DFT results

We ran revTPSS on Mg<sub>4</sub>HfGeO<sub>8</sub> (F-43m, #216) and found that its energy of formation is -2.7 eV/atom.
When CdPdNiIn (F-43m, #216) is calculated with HSE06 (remark: without LO-TO splitting), the top optical phonon is 167 cm-1.
When Tl2AsPF8 (C2) is calculated with PBEsol (remark: doubtful: two programs disagree under PBEsol), the hole mass (harmonic mean over directions) is 8.133 m_e.
We ran rMS-RPBEl on PtAuCuZn (Pmmm, #47) and found that its density of states within about 0.2 eV of the Fermi level is 0.189 states/eV per atom and its mean Fermi velocity is 7.627 10⁵ m/s.
When L12 FePt<sub>3</sub> (Pm-3m, #221) (+1.6% equibiaxial strain in (001), other strain components zero) is calculated with PBEsol (remark: not the ground state; without LO-TO splitting), the top optical phonon is 179 cm-1.
We ran LMBJ on MgCd<sub>2</sub>Se<sub>3</sub> (P-3m1, #164) and found that its calculated smallest direct gap is 1.826 eV.
We ran LDA on MgPt<sub>2</sub>Sn (I4/mmm, #139) and found that its lowest optical phonon at the zone centre (negative if imaginary) is 80.91 cm⁻¹.
We ran r2SCAN on BaSrAu<sub>2</sub>Ga<sub>2</sub>Sn<sub>4</sub> (Amm2, #38) and found that its volume is 26 Å³/atom.
When Ti<sub>2</sub>CSi MAX phase is calculated with r2SCAN, the volume is 13 Å³/atom.
We ran G0W0+BSE on C<sub>2</sub>H<sub>3</sub>AgClN (P2<sub>1</sub>/m, #11) and found that its binding energy of the lowest direct exciton is 1.163 eV, its energy of the lowest bright exciton is 4.543 eV and its refractive index at 589 nm with excitons is 1.835.
When LiPbN (P6<sub>3</sub>mc, #186) is calculated with HSE06, the density is 7.352 g/cm³, the mean distance to the nearest neighbour is 2.208 Å, the lattice constant a is 3.370 Å, the lattice constant c is 10.48 Å and the mean distance from the Pb site to its 3 nearest neighbours is 2.328 Å.
When Ba<sub>3</sub>P<sub>2</sub>O<sub>2</sub>S<sub>6</sub> (P-3m1, #164) is calculated with PBEsol, the calculated band gap is 1.8 eV.
We ran EAM (force field) on Ta<sub>6</sub>NiPt (Pm-3, #200) and found that its volume is 17 Å³/atom.
When Bi<sub>2</sub>O<sub>2</sub>S (Pnnm, #58) (+1% [001] uniaxial strain) is calculated with optB88-vdW, the energy relative to the unstrained cell is 0.661 meV/atom and the uniaxial stress, positive in tension is 1.218 GPa.
We ran PET-MAD-S 1.6 (machine-learned potential) on FrNa2AsS4 (I-42m) and found that its energy of formation is -1.0 eV/atom.
We ran PBEsol on paramontroseite VO2 (Pnma) (+3.6% shear strain between [001] and [100]) and found that its lowest optical phonon at the zone centre (negative if imaginary) is 61.09 cm⁻¹.
We ran PET-OMat-S (machine-learned potential) on SrPbSe2 (P4/mmm) (remark: without LO-TO splitting) and found that its top optical phonon is 143 cm-1.
When ScCu2Zn (Fm-3m) is calculated with PBEsol, the calculated band gap is 0.0 eV.
We ran PBEsol on chalcopyrite CuBSe2 (I-42d) (+0.5% biaxial strain in the (001) plane) (remark: without LO-TO splitting) and found that its top optical phonon is 581 cm-1.
We ran r2SCAN on Li<sub>7</sub>TaO<sub>6</sub> (R3, #146) ((11-20) in-plane biaxial strain of -2.25%) (remark: without LO-TO splitting) and found that its top optical phonon is 777 cm-1.
We ran HSE06 on Co3Si (P63/mmc) (+3% biaxial strain in the (10-10) plane) and found that its calculated band gap is 0.0 eV. Experiment gives unstrained Co3Si (phase not stated) a band gap of 0 eV (metallic, no gap).
When Mg<sub>2</sub>Sc<sub>3</sub>Cu (P4/mmm, #123) is calculated with PBEsol, the resistivity times mean free path, ρλ (along c) is 30.18 10⁻¹⁶ Ω m².
We ran r2SCAN on Ag<sub>2</sub>TlBiI<sub>4</sub>Br<sub>2</sub> (P1, #1) and found that its lowest optical phonon at the zone centre (negative if imaginary) is 21.19 cm⁻¹, its mean electronic relative permittivity is 5.142 and its long-wavelength refractive index (mean over directions) is 2.268.
We ran WC on IrPO<sub>4</sub> (I4<sub>1</sub>md, #109) (remark: doubtful: it includes the strain energy of another functional's geometry) and found that its energy of formation is -1.2 eV/atom.